NbO(SeO3)F in #11; r2SCAN+rVV10; magnetic moment: 0.00 Bohr magnetons per atom
Ge2Se5 in #14; r2SCAN+rVV10; magnetic moment: 0.00 Bohr magnetons per atom
LaNi2O3(NO2) in #2; r2SCAN+U; magnetic moment: 0.00 Bohr magnetons per atom
LiSi2N3 in #169; HSE06; magnetic moment: 0.00 Bohr magnetons per atom